With SevenNet-0 (machine-learned potential), we obtain for Ge₄CSi₃ (P3m1) (remark: doubtful: it relaxed to a cell whose proportions differ from the given one's by over 8%) an energy of mixing from Ge5Si3 and C5Si3 in the P3m1 structure of 228.6 meV/atom.